Within MACE-MPA-0 (machine-learned potential), LiAlO2 (Cm) is found to have a ΔE vs. I-42d order of 102.6 meV atom⁻¹.
Within r2SCAN meta-GGA, CuAlSe2 (R3m) is found to have a ΔE vs. I-42d order of 100.0 meV atom⁻¹.
Within PET-OMat-S (machine-learned potential), AgAlS2 (Ama2) is found to have a ΔE vs. I-42d order of 100.2 meV atom⁻¹.
Within AM05, LiGaS2 (Pmn21) (remark: doubtful: it includes the strain energy of another functional's geometry) is found to have a ΔE vs. I-42d order of 93.25 meV atom⁻¹.
Within r2SCAN meta-GGA, CuGaO2 (Pm) (remark: doubtful: it includes the strain energy of another functional's geometry) is found to have a ΔE vs. I-42d order of 92.33 meV atom⁻¹.
LiAlSe2 (Pmm2) was studied in PET-MAD-S 1.6 (machine-learned potential), where its ΔE vs. I-42d order equals 21.42 meV atom⁻¹.
Within DFT (PBEsol), HgSnAs2 (Cm) is found to have a ΔE vs. I-42d order of 38.91 meV atom⁻¹.
CuAlTe2 (Pmn21) was studied in MACE-MPA-0 (machine-learned potential), where its ΔE vs. I-42d order equals 59.55 meV atom⁻¹.
Within HSE06 hybrid DFT, AgGaSe2 (P-4m2) (remark: doubtful: it includes the strain energy of another functional's geometry) is found to have a ΔE vs. I-42d order of 33.39 meV atom⁻¹.
Within BEEF-vdW, AgZnTe2 (Aem2) (remark: doubtful: it includes the strain energy of another functional's geometry) is found to have a ΔE vs. I-42d order of -0.316 meV atom⁻¹.
ZnSnAs2 (Ama2) was studied in DFT (PBEsol), where its ΔE vs. I-42d order equals 16.63 meV atom⁻¹.
Within PET-OMAD-S (machine-learned potential), ZnGeAs2 (Ama2) is found to have a ΔE vs. I-42d order of 27.59 meV atom⁻¹.
Within DFT (PBEsol), In2SnS (Pmm2) is found to have a ΔE vs. I-42d order of 53.03 meV atom⁻¹.
Within r2SCAN0, MgGeP2 (Cm) (remark: doubtful: it includes the strain energy of another functional's geometry) is found to have a ΔE vs. I-42d order of 177.2 meV atom⁻¹.
Within RPA@r2SCAN, ordered In0.5Al0.5Bi (Cm) (remark: doubtful: it includes the strain energy of another functional's geometry) is found to have a ΔE vs. I-42d order of 7.248 meV atom⁻¹.
Ta2Co2AlAs (Pmn21) was studied in HSE06 hybrid DFT, where its ΔE vs. I-42d order equals 12.09 meV atom⁻¹.
CdSnSb2 (Amm2) was studied in DFT-LDA (remark: doubtful: it includes the strain energy of another functional's geometry), where its ΔE vs. I-42d order equals 41.63 meV atom⁻¹.
Within vdW-DF-cx, Ga2SiSe (Cm) is found to have a ΔE vs. I-42d order of 49.75 meV atom⁻¹.
CuAsN2 (C2) was studied in WC (remark: doubtful: it includes the strain energy of another functional's geometry), where its ΔE vs. I-42d order equals 102.1 meV atom⁻¹.
Within WC, Ga2GeTe (Pmn21) (remark: doubtful: it includes the strain energy of another functional's geometry) is found to have a ΔE vs. I-42d order of 35.72 meV atom⁻¹.
CdSiAs2 (Cm) was studied in MS-B86bl (remark: doubtful: it includes the strain energy of another functional's geometry), where its ΔE vs. I-42d order equals 184.1 meV atom⁻¹.
Within PET-OMat-S (machine-learned potential), ordered Cd0.5Zn0.5Te (Pmn21) is found to have a ΔE vs. I-42d order of 4.285 meV atom⁻¹.
Within HSEsol, ordered MgS0.5Te0.5 (P-4m2) (remark: doubtful: it includes the strain energy of another functional's geometry) is found to have a ΔE vs. I-42d order of 26.14 meV atom⁻¹.
Hf2Pt2GaBi (Cm) was studied in HSE06 hybrid DFT (remark: doubtful: it includes the strain energy of another functional's geometry), where its ΔE vs. I-42d order equals -3.016 meV atom⁻¹.